Calculated properties

TiVRu2Si4 (space group P4/mmm) was studied in PET-OMat-S (machine-learned potential), where its min. optical phonon freq. at Γ (imag. as negative) equals 56.47 cm⁻¹.

Within LDA, ZrHfS3Se (space group Pm) is found to have a calculated electronic band gap of 0.65 eV.

TiBC (space group P63/mmc) (on the lattice of ScBC) was studied in r2SCAN, where its ρλ along the c-axis equals 5.933 10⁻¹⁶ Ω m².

Within GAM, InGa4Sb2P3 (space group Cm) (remark: doubtful: the gap is so narrow that the bands may be inverted) is found to have a harmonic mean of the directional hole effective masses of 0.076 m_e.